Q: What does LC-ωPBE give for a neutral Cl monovacancy in Cs2MoCl4I2 [I4/mmm] (36-site supercell)?
A: The M_tot per cell is 9 μB and the maximum spin magnetic moment on a single atom is 2.011 μB.

Task: estimate the DFT-PBEsol result for Co substituting for Pt (site 3 of 4) in WPt9In2 [P4/mmm] (1 in 18) (remark: doubtful).
Answer: M_tot per cell 1.347 μB

Task: estimate the AK13 result for an Ag-for-Ga substitution (site 1 of 3) in Ga7Te10 [R32] (substitution level 1/14).
Answer: M_tot per cell 0.002 μB and maximum spin magnetic moment on a single atom 0.142 μB

Task: estimate the DFT-PBEsol result for a Cu-for-Cd substitution in rhombohedral cadmium metastannate (substitution level 1/8).
Answer: M_tot per cell 0.999 μB and maximum spin magnetic moment on a single atom 0.608 μB